First-principles data

double perovskite NbHoBa₂O₆ by r²SCAN -> formation energy -3.42 eV/atom